{"compound": "3R-molybdenum diselenide", "space_group": "R3m", "system": "+1.5% uniaxial strain along [11-20]", "method": "PET-OMAD-S+D3(BJ) (machine-learned potential)", "volume [Å³/atom]": 18.7}
{"compound": "Cd2Hg2ZnSTe4", "space_group": "Cm", "method": "MACE-MPA-0 (machine-learned potential)", "bulk modulus [GPa]": 37}
{"compound": "orthorhombic silicon disulfide", "space_group": "Ibam", "method": "HSE06+D3(BJ)", "computed smallest direct gap [eV]": 4.264}
{"compound": "NbTi3Si4", "space_group": "Pmm2", "method": "PET-OMat-S (machine-learned potential)", "lowest optical phonon at the zone centre (negative if imaginary) [cm⁻¹]": 102.7}